{"formula": "Cs2RbTaTe4", "sg": "I-42m, #121", "xc": "HSE06", "calculated band gap E_g [eV]": 2.11}
{"formula": "Be2SnSiAs4", "sg": "I-4, #82", "xc": "HSE06", "calculated band gap E_g [eV]": 1.31}
{"formula": "Mn(CO3)2", "sg": "P21/c, #14", "xc": "HSE06", "calculated band gap E_g [eV]": 2.95}
{"formula": "HgP2", "sg": "P43212, #96", "xc": "r²SCAN", "calculated band gap E_g [eV]": 1.36}